DFT results

crystal, case, functional, remark, vertical charge transition level above the GaAs VBM (charge 0 → -1) [eV], Franck-Condon shift in the final state of the 0 → -1 charge transition [eV], vertical charge transition level above the GaAs VBM (charge -1 → 0) [eV], Franck-Condon shift in the final state of the -1 → 0 charge transition [eV], "total mass-weighted displacement, 0/-1 [amu^½ Å]"
As vacancy near the interface of Al0.25Ga0.75As strained in-plane to the GaAs(001) lattice, "depth 0.7 Å in GaAs from interface 1, 4 Ga nearest neighbours", HSE06, one site in one model; a metastable level; this method missed its lab check; includes rebonding, 1.11, 0.52, 0.11, 0.49, 11.7